| crystal | space group | system | theory | remark | migration energy in the (001) plane [eV] | E_m (3D), upper bound [eV] | peak energy of the highest impurity–vacancy exchange step, measured from the most strongly bound impurity–vacancy pair [eV] |
|---|---|---|---|---|---|---|---|
| hexagonal niobium mononitride (NbN) | #187 | Ir diffusing by the vacancy mechanism, on N's site, paired with a vacancy of N | r2SCAN | not checked against measurements; activation energies built on it missed their lab check | 3.58 | 4.30 | 3.58 |